r2SCAN+U run on Li5Ni3Mn2O10 (P1) finished: computed bandgap = 0.77 eV
hybrid DFT (HSE06) run on Cd3O2S (Cmc2_1) finished: computed bandgap = 1.46 eV
DFT (r2SCAN) run on AgCuZnSnTe4 (I-4) finished: computed bandgap = 0.43 eV
hybrid DFT (HSE06) run on cristobalite-type phosphoryl nitride (I2_12_12_1) finished: computed bandgap = 6.74 eV
DFT (r2SCAN) run on 6H-Ba3SmIr2O9 (remark: 4f levels left out) finished: computed bandgap = 0.00 eV
DFT (r2SCAN) run on Li9CaMg3 (C2/m) finished: computed bandgap = 0.00 eV
DFT (r2SCAN) run on Zr5TaN6 (C2/m) finished: computed bandgap = 0.00 eV
G0W0 with spin-orbit coupling run on LiMgAlSe3 (Cm) finished: computed bandgap = 4.02 eV
DD-RSH-CAM with spin-orbit coupling run on MgTeO4 (P2/c) finished: computed bandgap = 5.33 eV
hybrid DFT (HSE06) run on LaBiO2I2 (Pmma) finished: computed bandgap = 3.43 eV
G0W0 with spin-orbit coupling run on MgHg2Cd2Te5 (I-4m2) finished: computed bandgap = 0.94 eV
DD-RSH-CAM with spin-orbit coupling run on wolframite-type scandium orthotantalate finished: computed bandgap = 6.97 eV
hybrid DFT (HSE06) run on PtSnO4 (Cmmm) finished: computed bandgap = 1.49 eV
DD-RSH-CAM with spin-orbit coupling run on Rb2CuVS4 (Fddd) finished: computed bandgap = 3.56 eV
G0W0 with spin-orbit coupling run on YSc3O6 (P2_1/m) finished: computed bandgap = 4.90 eV
hybrid DFT (HSE06) run on Sr4Al6WO16 (I-43m) finished: computed bandgap = 5.22 eV
DFT (r2SCAN) run on ScAsO3 (R3c) finished: computed bandgap = 1.36 eV
hybrid DFT (HSE06) run on TmAl3(BO3)4 (R32) (remark: 4f levels left out) finished: computed bandgap = 7.64 eV
r2SCAN+rVV10 run on LaB2O4Cl (P-1) finished: computed bandgap = 5.08 eV
hybrid DFT (HSE06) run on CdAlSbTe (R3m) finished: computed bandgap = 1.66 eV
r2SCAN+rVV10 run on LaBN2 (P-1) finished: computed bandgap = 2.41 eV
hybrid DFT (HSE06) run on As2O3 (diarsenic trioxide) (P2_1) finished: computed bandgap = 4.61 eV; vs observed: As2O3 (phase not stated): band gap 4.0 eV (approximate value)
r2SCAN+rVV10 run on Sc6Os7Al16 (Fm-3m) finished: computed bandgap = 0.00 eV
HSE06 with spin-orbit coupling run on Cu2ZnSnS4 (copper zinc tin sulfide) (I-42m) finished: computed bandgap = 1.15 eV
hybrid DFT (HSE06) run on Gd2OS2 (Pnma) finished: computed bandgap = 3.01 eV
hybrid DFT (HSE06) run on AgPd2Se3 (P-3m1) finished: computed bandgap = 0.18 eV
r2SCAN+rVV10 run on AgBi3 (R-3m) finished: computed bandgap = 0.00 eV
hybrid DFT (HSE06) run on Ba3NF3 (P2_1/m) finished: computed bandgap = 2.28 eV
r2SCAN+rVV10 run on SrY2Se4 (Pnma) finished: computed bandgap = 1.78 eV
DD-RSH-CAM with spin-orbit coupling run on beta-gallium(II) selenide finished: computed bandgap = 1.93 eV; vs observed: band gap 2.09 eV (hexagonal)
DD-r2SCANH with spin-orbit coupling run on Ca3TeO6 (tricalcium tellurate) (R-3) finished: computed bandgap = 6.71 eV
hybrid DFT (HSE06) run on Ca5Nb4O15 (P-3m1) finished: computed bandgap = 4.04 eV